[r²SCAN+rVV10] FeNb4Se8 (space group P63/mmc): calculated energy band gap = 0.00 eV; vs expt.: band gap 0 eV (metallic, no gap)
[r²SCAN+rVV10] BaThTe4 (space group C2/m): atomic volume = 35.3 Å³ per atom
[r2SCAN] Nb₇CrLi₂₄O₃₂ (space group Cm): bulk modulus B = 101 GPa
[r2SCAN] TaTe₄ (tantalum tetratelluride) (space group P4/mcc), He interstitial defect (Heᵢ): E_bind (single He interstitial) = -0.06 eV, lattice volume expansion due to a single helium interstitial = 10.9 Å3, change in total magnetic moment of the cell on adding one He atom = 0.00 μ_B
[r2SCAN] InScTe₃ (space group R3m): bulk modulus B = 23 GPa
[r2SCAN] Co₂Fe (space group P4/mmm): atomic volume = 11.2 Å³ per atom
[r²SCAN+U] V₅Ca₃O₁₂ (space group R3̄c): maximum local magnetic moment = 1.55 μ_B, Js = 0.34 T, FM stabilisation energy against the most favourable competing order = 10 meV per magnetic atom
[G0W0@r²SCAN] Zn8Se7S (space group F-43m): calculated electronic energy gap Eg in the G0W0 approximation = 2.80 eV
[r2SCAN] MgBa₂C₆O₆N₆ (space group R3̄), (101̄1)-oriented surface (remark: perhaps lowered by a distortion): surface energy per unit area = 0.51 J/m2
[r2SCAN] delta-titanium nitride, (100)-oriented surface: CO adsorption energy (r2SCAN) = -0.75 eV
[r²SCAN+U] GdVF6 (space group Fm-3m) (remark: the magnetic order is undecided): maximum local magnetic moment = 6.84 μ_B, Js = 0.41 T, FM stabilisation energy against the most favourable competing order = -2 meV per magnetic atom
[r2SCAN] CaAs₂S₂F₄ (space group I4/mmm): calculated density = 4.34 g/cm^3, decomposition energy (negative if stable) = 325 meV per atom, E_coh = 3.72 eV/atom
[PBEsol] Nb₄TiC₄ (space group I4/m), (310)-oriented surface: vacuum work function = 3.85 eV
[r2SCAN] TaBi₁₆Lu₁₅O₄₈ (space group R3): formation energy = -2.48 eV/atom
[r2SCAN] Zr₂NiN₂ (space group I4/mmm), (001)-oriented surface, spin-unpolarized: vacuum work function = 3.02 eV
[r2SCAN] Ba8Bi15TaO48 (space group P312): calculated density = 6.87 g/cm^3, decomposition energy (negative if stable) = 6 meV per atom, E_coh = 4.28 eV/atom
[r²SCAN+rVV10] LaAsTe (space group Pnma): bulk modulus B = 64 GPa
[r²SCAN+rVV10] ZrPbO₄ (space group Cmmm): calculated density = 7.49 g/cm^3, decomposition energy (negative if stable) = 46 meV per atom, E_coh = 5.75 eV/atom
[r²SCAN+D4] Sb3AsTe6 (space group Cm), (20-1) surface: surface energy per unit area = 0.29 J/m2
[PBEsol] Zr5Sb4 (space group P63/mcm): bulk modulus B = 119 GPa
[HSE06] SnHgSe (space group Cmme): calculated energy band gap = 0.00 eV
[r2SCAN] Cu₂BaGeS₄ (space group P3₁21): elastic shear modulus = 34 GPa, Young modulus = 86 GPa
[r²SCAN+D4] Ge₂Te₃ (space group P3̄1m): calculated density = 5.11 g/cm^3, decomposition energy (negative if stable) = 22 meV per atom
[HSE06] NpHg₂O₄ (space group P2₁/c): calculated energy band gap = 2.97 eV